Calculated properties

Within CHGNet 0.3.0 (machine-learned potential), ordered GaP<sub>0.5</sub>As<sub>0.5</sub> (space group P-4m2, No. 115) (remark: without LO-TO splitting) is found to have a highest zone-center phonon of 226 cm-1.
Cs2PbCl5Br (space group I4mm) was studied in DFT (PBEsol) (remark: without LO-TO splitting), where its highest zone-center phonon equals 262 cm-1.
Within SevenNet-l3i5 (machine-learned potential), the bismuth niobium selenide BiNbSe<sub>4</sub> (space group Pnna, No. 52) (remark: without LO-TO splitting) is found to have a highest zone-center phonon of 251 cm-1.
Within N12, CsAuTe (space group Cmcm) (remark: without LO-TO splitting) is found to have a highest zone-center phonon of 189 cm-1.
La2Au6Tl (space group P-3m1) was studied in DFT (PBEsol) (remark: without LO-TO splitting), where its highest zone-center phonon equals 146 cm-1.
Within rVV10, C8H4N2S2 (space group P21/c) (at 6 GPa) (remark: without LO-TO splitting) is found to have a highest zone-center phonon of 3177 cm-1.
Within MACE-MPA-0 (machine-learned potential), intermetallic MnCoNi<sub>2</sub>Al<sub>4</sub> (space group P4/mmm, No. 123) (remark: without LO-TO splitting) is found to have a highest zone-center phonon of 345 cm-1.
the sodium lanthanum thallium sulfide NaLa<sub>2</sub>TlS<sub>4</sub> (space group P2/m, No. 10) was studied in PET-OMat-S (machine-learned potential) (remark: without LO-TO splitting), where its highest zone-center phonon equals 253 cm-1.